Calculated properties

crystal & space group & system & theory & remark & surface energy per unit area [J m-2] \\
\hline
La$_3$B$_2$N$_3$(001) surface & #10 & - & r²SCAN & - & 0.87 \\
Ag$_2$MgGeO$_4$(213) surface & #82 & - & r²SCAN & may be polar & 1.05 \\
Tl$_9$SmTe$_6$(112) surface & #87 & - & r²SCAN+rVV10 & - & 0.36 \\
DyPt2Ge2 & I4/mmm & (103) surface & r²SCAN & - & 0.78 \\
HfTaPd$_6$(001) surface & #123 & - & r²SCAN & - & 2.01 \\
WAl$_{31}$(221) surface & #221 & - & r²SCAN & - & 1.09 \\
BaCaMg2P2F2 & P4/nmm & (001) surface & r²SCAN & may be polar & 0.93 \\
ReRu$_3$(30$\bar{3}$1) surface & #194 & - & r²SCAN & - & 3.32 \\